Compound & Symmetry & System & Functional & Nearest-neighbor distance of Al in the bulk [angstrom] & q_Löwdin(Al), bulk [e] \\
\hline
Nb (niobium) & No. 229 & Nb-site Al impurity at the screw dislocation (b = 1/2⟨111⟩), Burgers vector b = 1/2⟨111⟩, ξ = ⟨111⟩, linear defect density of 1 per 8.5 Å & GGA-PBEsol & 2.83 & -0.59 \\